Simulation summary

r2SCAN+rVV10 gives a surface F atom (bonded to Hf; 0.5 Å below the adsorbate-free surface's top heavy atom) beside intact adsorbed H2O2 on fluorinated monoclinic HfO2(-111) surface (18.3 F/nm²) (coverage 0.76 per nm²) (remark: the surface is metastable, as it has a lower form; a bond of the surface opens) a F–Hf bond length of 1.91 Å.